Computed values

KCo3F7 (C2/c) by r²SCAN → net magnetization 0.8 μB per atom
CeB6 (cerium hexaboride) (Pm-3m) by LDA → net magnetization 0.1 μB per atom
Pd2Pt3Ni3 (Pmmm), cell parameters taken from Fe2Pt3Ni3 by GGA-PBE → net magnetization 0.4 μB per atom
FePtPd2 (Fm-3m) by GGA-PBEsol → net magnetization 1.0 μB per atom
NdOCl (neodymium oxychloride) (Cmme), -2% axial strain in the [100] direction by GGA-PBE → net magnetization 0.0 μB per atom
Mn4Ga3Al (Pmmm) by rSCAN → net magnetization 1.3 μB per atom
BaFe2P3 (P-1) by GGA-PBE → net magnetization 0.3 μB per atom
ordered MnS0.5Se0.5 (P4mm), (001) in-plane biaxial strain of +1.5% by PBE+rVV10L → net magnetization 0.0 μB per atom
PdMnTe2Se2 (P2/m) by LDA → net magnetization 0.4 μB per atom
B2 CoFe (Pm-3m) by LDA → net magnetization 2.2 μB per atom [expt.: saturation moment per atom 2.35 μB (CuZn type, 0 K, ordered state)]
FeCoO2 (P3m1) by GGA-PBEsol → net magnetization 1.7 μB per atom
PtCrO2 (R-3m), cell parameters taken from PtCoO2 by GGA-PBEsol → net magnetization 0.7 μB per atom
Sn2RuTaO6 (Fm-3m) by GGA-PBEsol → net magnetization 0.1 μB per atom
cubic perovskite neodymium cobaltate by TPSS (remark: doubtful) → net magnetization 0.4 μB per atom
La4Ni3O10 (La4310) (I4/mmm) by GGA-PBE (remark: doubtful) → net magnetization 0.0 μB per atom
CoPtPd2Ni4 (P4mm) by LDA → net magnetization 0.7 μB per atom